Simulation summary

The As-Mn pair (As_{N}–Mn_{Ga}) in GaN (charge +2, spin 1, about C3v symmetry, nucleus: Ga with 4 N at 1.91 to 2.01 Å, 2.91 Å from the atom with the most spin, mean of 3 alike) was studied in HSE06 (remark: the isotropic part lacks core polarization), where its ⁶⁹Ga principal hyperfine coupling constant (smallest in magnitude) equals 27.8 MHz, its gallium-69 hyperfine parameter along the principal axis of second-strongest coupling equals 28.5 MHz and its ⁶⁹Ga A-tensor eigenvalue of largest magnitude equals 34.9 MHz.
F on O's site next to Zn on Ga's site in beta-Ga2O3 (space group C2/m) (charge +1, spin 1/2, on the Ga site with 4 O at a mean 1.84 Å and the O site with 3 Ga at a mean 1.91 Å, about C1 symmetry, nucleus: Ga with 4 O at 1.82 to 1.90 Å, 1.9 Å from the atom with the most spin) was studied in HSE06 (remark: the isotropic part lacks core polarization), where its ⁶⁹Ga principal hyperfine coupling constant (smallest in magnitude) equals -59.1 MHz, its gallium-69 hyperfine parameter along the principal axis of second-strongest coupling equals -60.5 MHz and its ⁶⁹Ga A-tensor eigenvalue of largest magnitude equals -62.7 MHz.